First-principles data

At the r²SCAN+rVV10 level, intermetallic BaCaPtAl (space group #160) shows a principal EFG component V_zz at the Ca site of 0.30 ×10²¹ V/m².
At the DFT-r2SCAN level, intermetallic Sc5Ni2Ir (space group #140) shows a principal EFG component V_zz at the Ir site of -15.4 ×10²¹ V/m² and a η_Q(Ir) of 0.00.
At the DFT-r2SCAN level, Y2RuIrIn (space group Imm2) shows a principal EFG component V_zz at the Ir site of -14.4 ×10²¹ V/m², a η_Q(Ir) of 0.44, a magnitude of e²qQ/h at the Ir site of 284 MHz and a maximum iridium nuclear quadrupole resonance (NQR) frequency of 147 MHz.
According to DFT-r2SCAN, HgB4O6F2 (space group #2) has a principal EFG component V_zz at the Hg site of -34.9 ×10²¹ V/m², a η_Q(Hg) of 0.42, a magnitude of e²qQ/h at the Hg site of 327 MHz and a maximum mercury nuclear quadrupole resonance (NQR) frequency of 168 MHz.
At the DFT-r2SCAN level, Ni5IrZn4 (space group P4/mmm) shows a principal EFG component V_zz at the Ir site of 1.54 ×10²¹ V/m², a η_Q(Ir) of 0.00, a magnitude of e²qQ/h at the Ir site of 30.5 MHz and a maximum iridium nuclear quadrupole resonance (NQR) frequency of 15.2 MHz.
At the DFT-r2SCAN level, sodium thallium iridium fluoride (NaTlIrF6) (space group #163) shows a principal EFG component V_zz at the Tl site of -5.56 ×10²¹ V/m².
According to DFT-r2SCAN, Sr2IrZn7 (space group P-4m2) has a principal EFG component V_zz at the Ir site of -4.65 ×10²¹ V/m² and a η_Q(Ir) of 0.00.
According to DFT-r2SCAN, intermetallic La3FeAu (space group #12) has a principal EFG component V_zz at the Au site of -22.5 ×10²¹ V/m², a η_Q(Au) of 0.29, a magnitude of e²qQ/h at the Au site of 298 MHz and a maximum gold nuclear quadrupole resonance (NQR) frequency of 151 MHz.
According to DFT-r2SCAN, intermetallic La3ScAu2 (space group #72) has a principal EFG component V_zz at the Au site of -11.3 ×10²¹ V/m², a η_Q(Au) of 0.32, a magnitude of e²qQ/h at the Au site of 149 MHz and a maximum gold nuclear quadrupole resonance (NQR) frequency of 75.8 MHz.
According to DFT-r2SCAN, lanthanum iridium platinum phosphide (LaIrPtP2) (space group #129) has a principal EFG component V_zz at the Ir site of -5.74 ×10²¹ V/m² and a η_Q(Ir) of 0.00.
At the r²SCAN+rVV10 level, Rb6AuI3Cl2 (space group #12) shows a principal EFG component V_zz at the Au site of -2.90 ×10²¹ V/m², a η_Q(Au) of 0.55, a magnitude of e²qQ/h at the Au site of 38.4 MHz and a maximum gold nuclear quadrupole resonance (NQR) frequency of 20.1 MHz.
At the DFT-r2SCAN level, intermetallic Mn2Ir (space group #62) shows a principal EFG component V_zz at the Ir site of 7.30 ×10²¹ V/m², a η_Q(Ir) of 0.21, a magnitude of e²qQ/h at the Ir site of 144 MHz and a maximum iridium nuclear quadrupole resonance (NQR) frequency of 72.6 MHz.
According to DFT-r2SCAN, intermetallic Sc8PtIn3 (space group #186) has a principal EFG component V_zz at the Pt site of 14.8 ×10²¹ V/m² and a η_Q(Pt) of 0.00.
At the DFT-r2SCAN level, Ti3MoAu (space group Cmcm) shows a principal EFG component V_zz at the Au site of -1.46 ×10²¹ V/m² and a η_Q(Au) of 0.40.
At the DFT-r2SCAN level, rubidium lithium iridium oxide (RbLi6IrO6) (space group #166) shows a principal EFG component V_zz at the Ir site of 28.8 ×10²¹ V/m², a η_Q(Ir) of 0.00, a magnitude of e²qQ/h at the Ir site of 569 MHz and a maximum iridium nuclear quadrupole resonance (NQR) frequency of 285 MHz.
At the DFT-r2SCAN level, intermetallic RhCu5Au2 (space group #139) shows a principal EFG component V_zz at the Au site of 7.73 ×10²¹ V/m², a η_Q(Au) of 0.00, a magnitude of e²qQ/h at the Au site of 102 MHz and a maximum gold nuclear quadrupole resonance (NQR) frequency of 51.1 MHz.
At the DFT-r2SCAN level, Ti4AuC2Bi (space group #187) shows a principal EFG component V_zz at the Au site of -35.6 ×10²¹ V/m², a η_Q(Au) of 0.00, a magnitude of e²qQ/h at the Au site of 471 MHz, a maximum gold nuclear quadrupole resonance (NQR) frequency of 235 MHz and a principal EFG component V_zz at the C site of 0.07 ×10²¹ V/m².
According to r²SCAN+rVV10, potassium iridium chloride (KIrCl4) (space group #15) has a principal EFG component V_zz at the Ir site of 9.78 ×10²¹ V/m², a η_Q(Ir) of 0.06, a magnitude of e²qQ/h at the Ir site of 193 MHz and a maximum iridium nuclear quadrupole resonance (NQR) frequency of 96.5 MHz.
At the DFT-r2SCAN level, intermetallic FeCo3Ir (space group #12) shows a principal EFG component V_zz at the Ir site of 1.10 ×10²¹ V/m², a η_Q(Ir) of 0.98, a magnitude of e²qQ/h at the Ir site of 21.8 MHz and a maximum iridium nuclear quadrupole resonance (NQR) frequency of 12.5 MHz.
According to DFT-r2SCAN, Zr11Pt4Zn9 (space group Cmmm) has a principal EFG component V_zz at the Pt site of 32.5 ×10²¹ V/m² and a η_Q(Pt) of 0.53.
At the r²SCAN+rVV10 level, Cs2HgSiTe4 (space group #121) shows a principal EFG component V_zz at the Hg site of -10.1 ×10²¹ V/m² and a η_Q(Hg) of 0.00.
At the DFT-r2SCAN level, intermetallic LaPdPtAl (space group #160) shows a principal EFG component V_zz at the Pt site of 20.9 ×10²¹ V/m² and a η_Q(Pt) of 0.00.
At the DFT-r2SCAN level, HfZr2NiIr2Al3 (space group Amm2) shows a principal EFG component V_zz at the Hf site of 16.8 ×10²¹ V/m², a magnitude of e²qQ/h at the Hf site of 1369 MHz and a maximum hafnium nuclear quadrupole resonance (NQR) frequency of 293 MHz.
At the DFT-r2SCAN level, scandium platinum aluminum germanide (Sc3PtAl3Ge2) (space group #189) shows a principal EFG component V_zz at the Pt site of -3.24 ×10²¹ V/m² and a η_Q(Pt) of 0.00.